Simulation summary

According to MACE-MPA-0+D3(BJ) (machine-learned potential), tetragonal As1 O8 P1 Y2 (I-4m2) has a bulk elastic modulus of 139 GPa.
According to r2SCAN meta-GGA, rhombohedral Co1 Ni1 Pd1 Ru1 Si8 (R3m) has a DOS near EF (about ±0.4 eV) of 0.260 states/eV per atom.